DFT results

With RPBE//rev-vdW-DF2, we obtain for the CN/Ru(10-11) adsorption system (remark: the same calculation in rev-vdW-DF2 missed its lab check) a formation energy taking CH4(g), NH3(g) and H2(g) as reference states of 1.79 eV.

Calculations on the reaction CH3N(CH3)CHC(CH3)O* → CH3N(CH)CH3* + CH3CO* on Ni-terminated δ-Ni2Si(100) (axes b < a < c) with rev-vdW-DF2 (remark: not checked against measurements) yield a reaction energy at infinite separation of the adsorbed species of 0.61 eV.

Calculations on the Σ99 (771)[1-10] symmetric tilt grain boundary in diamond-cubic Si with HSE06 (remark: not checked against measurements; a lower structure may exist; may depend on the cell's size) yield a work of separation into two free surfaces of 3.02 J/m^2.

Calculations on an O atom (bonded to 1 Ga and 3 Zn; 2.40 Å from the defect) at an O vacancy (charge +2; the missing O was bonded to 2 Ga and 2 Zn; nearest metals Zn at 1.6 Å, Zn at 2.1 Å, Ga at 2.4 Å, Ga at 2.9 Å and Zn at 3.1 Å) in amorphous oxide of Ga and Zn in the atomic ratio 1:2 with r2SCAN (remark: not checked against measurements; a learned potential made the glass; includes a lasting rearrangement of the glass; without the cell's charged background, about 0.2 eV higher per unit of positive charge; with the core hole its sign may differ) yield an O 1s binding energy shift without final-state effects, relative to the O average in the defect-free film of 0.93 eV and an initial-state O 1s core-level binding energy shift relative to the same atom in the defect-free structure of 0.55 eV.

With r²SCAN molecular dynamics, we obtain for a recoiling Ge atom in Ge (Fd-3m) (bonded to 4 Ge, 144-atom cell at 0 K, kicked about 3° off [100], 52° from pointing at a bonded neighbour, on a line that passes 1.9 Å from the Ge atom 1.5 Å ahead) (remark: not checked against measurements; from the kinematics of one head-on collision with a free atom) a minimum xenon ion kinetic energy to reach the recoil threshold for any stable defect of 17.9 eV and a minimum electron kinetic energy to reach the recoil threshold for any residual lattice damage of 392 keV.

Calculations on Cl on O's site in amorphous InGaZnO4 (cooled at 3 K/ps) (Fermi level at the conduction band minimum, against ½Cl2 and ½O2) with r2SCAN (remark: a learned potential made the glass; not checked against measurements; some of its traps are shallow in r2SCAN, and may ionise in a larger cell) yield a site-to-site variation (standard deviation) of ΔHf for the defect with charge -1 of 0.64 eV.

Calculations on the H interstitial neighboring a Zn vacancy in zinc oxide (spin-1/2 center with charge 0 and roughly C1 symmetry) with DD-PBE0 on HSE06 geometries yield a net spin magnetization summed over all H sites of 0.00 electrons, a net spin magnetization summed over all O sites of 0.98 electrons and a net spin magnetization summed over all Zn sites of 0.02 electrons.

With optB88-vdW//rev-vdW-DF2, we obtain for SiH2I2(ads) → SiH2I(ads) + I(ads) on Si-terminated tetragonal WSi2(112) (remark: the same calculation in rev-vdW-DF2 missed its lab check) a reaction barrier measured from the adsorbed reactant of 0.21 eV and a transition-state energy relative to the gas-phase reactant of -0.49 eV.

With harmonic transition-state theory on RPBE//rev-vdW-DF2, we obtain for the reaction MoO2Br2* + Si* → MoO2Br* + SiBr* on the Mo(110) surface (remark: a lower path, on which other bonds change too, may exist) a log10 of the forward rate constant in s⁻¹ at 200 °C, per site at unit coverages of 3.2, a log10 of the forward rate constant in s⁻¹ at 300 °C, per site at unit coverages of 4.8, a log10 of the forward rate constant in s⁻¹ at 400 °C, per site at unit coverages of 6.0 and a log10 of the backward rate constant in site⁻¹ s⁻¹ at 300 °C and unit coverages of 7.5.

Calculations on the B interstitial in 4H-silicon carbide (P6_3mc, #186) (total magnetic moment 0 μB for q = +3 and 1 μB for q = +2, metastable configuration at q = +3) with DD-r²SCAN (remark: such values missed their lab check) yield an E(q = +3, Req of q = +2) − E(q = +3, Req of q = +3) of 0.57 eV, a S (q = +3, from the q = +2 geometry) of 7.0, an accepting-mode phonon energy ħΩ for charge state +3, along the +3/+2 configuration coordinate of 76 meV, an E(q = +2, Req of q = +3) − E(q = +2, Req of q = +2) of 0.52 eV, a S (q = +2, from the q = +3 geometry) of 6.6 and an accepting-mode phonon energy ħΩ for charge state +2, along the +3/+2 configuration coordinate of 73 meV.

With r2SCAN, we obtain for Lu5Si3 (P63/mcm) (r2SCAN structure) a Fermi velocity averaged over the Fermi surface of 3.26 ×10⁵ m/s.

Calculations on an O atom (bonded to 1 Ga and 2 Zn; 3.37 Å from the defect) at interstitial H (charge -1; as H on metal; nearest metals Ga at 1.7 Å, Zn at 1.8 Å, Zn at 2.7 Å, Ga at 3.0 Å and Ga at 3.1 Å) in In-Ga-Zn oxide (amorphous, 2:2:1 metal atomic ratio) with HSE06 on r²SCAN geometries (remark: such values missed their lab check; a learned potential made the glass; usually not the lowest form at this charge) yield a ¹⁷O QCC (C_Q) of 3.51 MHz.